Computed values

Calculations on Ba2LuInAu2Te6 (space group C2/m) with DFT (PBEsol) yield a density of 7.952 g/cm³, a mean distance to the nearest neighbour of 2.925 Å, a lattice constant a of 14.46 Å, a lattice constant b of 4.392 Å, a lattice constant c of 11.36 Å and a β of the conventional cell of 93.98 °.

Calculations on Ti6PdSn (space group P3, No. 143) with PET-OMAD-S (machine-learned potential) yield a volume of 16.4 Å³/atom.

Calculations on Li2Ba2BiSb (space group Imma, No. 74) (-1% biaxial strain parallel to (001)) with DFT (r2SCAN) yield a calculated smallest direct gap of 0.504 eV.

Calculations on K2CdTiO4 (space group I-4, No. 82) with PBEsol+DMFT yield a largest lasting moment of a d shell in the paramagnet of 0.004 μB and a largest instantaneous moment of a d shell of 1.222 μB.

Calculations on Ta2VPd9 (space group P4/mmm, No. 123) with SevenNet-l3i5 (machine-learned potential) yield a bulk modulus of 181 GPa.

With r2SCAN50, we obtain for Ca4N2Se (space group Cmcm, No. 63) (20 GPa) a calculated band gap of 4.40 eV.

With DFT (PBEsol), we obtain for YSc4AlN6 (space group P2/m, No. 10) a volume of 11.3 Å³/atom.

With MACE-MPA-0 (machine-learned potential), we obtain for Y2Ni3ZnGe4 (space group P-4m2, No. 115) (4 GPa) a volume of 16.1 Å³/atom.

Calculations on MnCoSn (space group I4mm, No. 107) with AM05 yield a net moment of 1.51 μB/atom. In the lab, MnCoSn (Ni2In type, P63/mmc) shows a saturation moment per atom of 0.7 μB.

With SCAN, we obtain for H2NiO2 (space group C2/m) a net moment of 0.00 μB/atom.

With hybrid DFT (HSE06), we obtain for Hf2RuPdP2 (space group Pmm2, No. 25) a calculated band gap of 1.22 eV.

Calculations on TaPd7 (space group I4/mmm, No. 139) (+1.5% biaxial strain parallel to (110)) with SevenNet-0 (machine-learned potential) yield a volume of 15.8 Å³/atom.